DFT results

Within WC, Cd₃SbBr₃ (space group Pm-3m) is found to have a density of states within about 0.2 eV of the Fermi energy of 0.181 states/eV per atom.

URhGa5 (space group P4/mmm) (+2.4% uniaxial strain along [100], other dimensions held) was studied in DFT-r2SCAN, where its density of states within about 0.2 eV of the Fermi energy equals 0.497 states/eV per atom, its strain energy equals 6.901 meV per atom and its uniaxial tensile stress (negative in compression) equals 5.077 GPa.